DFT results

Formula	Case	Method	Remark	Fermi level at the +1/0 charge-state crossover, relative to the monolayer MoS2 VBM [eV]
interstitial hydrogen near the interface between amorphous SiO2 and monolayer MoS2	7.7 Å into the amorphous SiO2 from interface 2, bonded to 1 O at charge +1, bonded to 1 Si at charge -1	TASK	one site in one model; one charge is only metastable; the same calculation in HSE06 missed its lab check	2.26